{"formula": "Ni3 Si1", "sg": "Pm-3m", "case": "L12 structure, in tension along [111], other stresses relaxed", "xc": "r2SCAN meta-GGA", "remark": "this method missed its lab check; in r2SCAN an instability sets in before the peak", "ideal tensile strength σ_ideal at the first Cauchy stress maximum [GPa]": 34.4, "normalised ideal strength σ_id/E": 0.091}
{"formula": "Hf", "sg": "P63/mmc", "case": "in tension along [10-10], other stresses relaxed", "xc": "GGA-PBEsol", "remark": "the same calculation in r2SCAN missed its lab check; in r2SCAN an instability sets in before the peak", "ideal tensile strength σ_ideal at the first Cauchy stress maximum [GPa]": 12.8}